crystal  system  functional  remark  kinematic threshold energy E_th of incident Xe ions for any lasting lattice damage [eV]  threshold electron energy for any lasting knock-on damage [keV]
disilicon dinitride oxide  recoiling O atom, sinoite structure, axes c < b < a, bonded to 2 Si, 200-atom cell at 0 K, kicked along [-0.18 0.26 1], 61° from pointing at a bonded neighbour, on a line that passes 1.3 Å from the N atom 2.5 Å ahead  r2SCAN molecular dynamics  this method missed its lab check in oxides; from the kinematics of one head-on collision with a free atom  46.5  118